Computed values

compound; symmetry; system; method; remark; result
Ta4Te3S5; Pm; -; rev-vdW-DF2; -; N(E) within ~0.4 eV of E_F 0.567 states/eV per atom
Ta2CrMn3; R-3m; -; GGA-PBEsol; -; "N(E) within ~0.4 eV of E_F 1.248 states/eV per atom; electron spin polarization in an energy window around E_F 8.41 %; G_Hill 91.20 GPa; Young's modulus (Voigt–Reuss–Hill average) 243.8 GPa; C11 379.0 GPa; C12 182.3 GPa"
Ti6Cr2C3N5; P1; neutral carbon vacancy (site 1 of 3), 32-atom cell; r²SCAN+rVV10; -; "N(E) within ~0.4 eV of E_F 0.311 states/eV per atom; electron spin polarization in an energy window around E_F -9.25 %; total spin moment m_s of the cell 8.952 Bohr magnetons; largest single-site spin moment (m_max) 2.458 Bohr magnetons"
Ag3Cd2BiO6; C2/m; hydrogen dopant on an oxygen site (site 2 of 2), 1 in 18; HSE06; doubtful: the average over energy may be far from the value at the Fermi level itself, and can even change the other way; N(E) within ~0.4 eV of E_F 0.074 states/eV per atom
Nb2WMoSe8; P-6m2; -; mBEEF; -; N(E) within ~0.4 eV of E_F 0.399 states/eV per atom
Fe3PtNi4; R-3m; -; N12; -; "N(E) within ~0.4 eV of E_F 1.133 states/eV per atom; electron spin polarization in an energy window around E_F -57.65 %; largest single-site spin moment (m_max) 2.591 Bohr magnetons"
Ti3Cu; Pm-3n; neutral interstitial carbon atom, 32-atom cell; HSE06; -; N(E) within ~0.4 eV of E_F 0.669 states/eV per atom
Sn3Si4Ge7; Imm2; neutral tin vacancy (site 3 of 3), 28-atom cell; GGA-PBEsol; -; N(E) within ~0.4 eV of E_F 0.239 states/eV per atom
Ba2Mg3In4Al; P-4m2; -; optPBE-vdW; -; N(E) within ~0.4 eV of E_F 0.456 states/eV per atom
Pd4GaAl3; R3; neutral Pd vacancy (13-fold site), 32-atom cell; HSE06; -; N(E) within ~0.4 eV of E_F 0.248 states/eV per atom
SrRuIr2Ga4; R-3m; -; r²SCAN; -; N(E) within ~0.4 eV of E_F 0.366 states/eV per atom
Na3Pt10Si5; R32; gold dopant on a platinum site (site 1 of 3), 1 in 20; r²SCAN+SOC; -; N(E) within ~0.4 eV of E_F 0.290 states/eV per atom
Y2MnGa8; Cmmm; strontium dopant on an yttrium site, 1 in 6; GGA-PBEsol; -; "N(E) within ~0.4 eV of E_F 0.483 states/eV per atom; electron spin polarization in an energy window around E_F -31.01 %; total spin moment m_s of the cell 5.374 Bohr magnetons; largest single-site spin moment (m_max) 1.952 Bohr magnetons"
Ti2Mo6CN3; C2; -; r²SCAN; -; N(E) within ~0.4 eV of E_F 0.447 states/eV per atom
Sc2Pd2Pb; P4/mbm; neutral interstitial nitrogen atom, 30-atom cell; HSE06; -; N(E) within ~0.4 eV of E_F 0.410 states/eV per atom
Zr2TaTe6; C2/m; -; HSE06+D3(BJ); -; N(E) within ~0.4 eV of E_F 0.362 states/eV per atom
Sc3PdCu2Zn3; P-62m; -; GGA-PBEsol; -; N(E) within ~0.4 eV of E_F 0.753 states/eV per atom
Mg6RhIn2; P31m; neutral indium vacancy, 54-atom cell; vdW-DF2; -; N(E) within ~0.4 eV of E_F 0.386 states/eV per atom
ZrWMo2S8; P3m1; bismuth dopant on a zirconium site, 1 in 4; rVV10; -; N(E) within ~0.4 eV of E_F 0.150 states/eV per atom
Cu3FeSe4; P-43m; neutral Fe vacancy, 32-atom cell; r²SCAN; -; "N(E) within ~0.4 eV of E_F 0.588 states/eV per atom; electron spin polarization in an energy window around E_F 33.37 %; total spin moment m_s of the cell 10.12 Bohr magnetons; largest single-site spin moment (m_max) 3.143 Bohr magnetons"
MgIr4Zn2Ga; P4/mmm; -; r²SCAN; -; N(E) within ~0.4 eV of E_F 0.519 states/eV per atom
Mg4FeRh5; P4/mmm; Pt substituting for Rh (site 2 of 3), 5% Pt; r²SCAN; doubtful; N(E) within ~0.4 eV of E_F 0.460 states/eV per atom
Sc5AsSe4; Immm; neutral antisite arsenic on the selenium sublattice (site 1 of 2), 30-atom cell; LDA; -; N(E) within ~0.4 eV of E_F 0.543 states/eV per atom
TiCoAl4; Amm2; neutral interstitial carbon atom, 36-atom cell; r²SCAN+rVV10; -; N(E) within ~0.4 eV of E_F 0.509 states/eV per atom
MgCuSb; Pnma; -; r²SCAN+D3(BJ)-ATM+SOC; -; N(E) within ~0.4 eV of E_F 0.111 states/eV per atom
ordered Ta1.5Nb1.5Mo; R-3m; -; r²SCAN+SOC; -; "N(E) within ~0.4 eV of E_F 1.091 states/eV per atom; alloy formation enthalpy from the Im-3m parent compounds Ta3Mo5 and Ta3Nb5 21.83 meV per atom"
NbAu2; P6/mmm; Hf substituting for Nb, 1 in 9; r²SCAN; -; N(E) within ~0.4 eV of E_F 0.335 states/eV per atom
CoNi2Au6Ga6; R3; -; vdW-DF-cx; -; N(E) within ~0.4 eV of E_F 0.496 states/eV per atom
Ru2NiB2; P4/mbm; neutral ruthenium vacancy, 40-atom cell; HSE06; -; N(E) within ~0.4 eV of E_F 0.407 states/eV per atom
HfFeCo4; F-43m; aluminum dopant on a cobalt site, 1 in 16; HSE03; -; "N(E) within ~0.4 eV of E_F 0.468 states/eV per atom; electron spin polarization in an energy window around E_F -26.60 %; total spin moment m_s of the cell 34.94 Bohr magnetons; largest single-site spin moment (m_max) 3.316 Bohr magnetons"
TaSi7C8; Cm; neutral Si vacancy (site 6 of 7), 32-atom cell; HSEsol; -; N(E) within ~0.4 eV of E_F 0.128 states/eV per atom
La4InGe; P2_1/m; potassium dopant on a lanthanum site (next to 2 Ge and 1 In), 1 in 16; HSE06; -; N(E) within ~0.4 eV of E_F 0.791 states/eV per atom